Calculated properties

formula, space group, method, bulk modulus [GPa]
Sn3TeS5, P31m, r2SCAN+rVV10, 32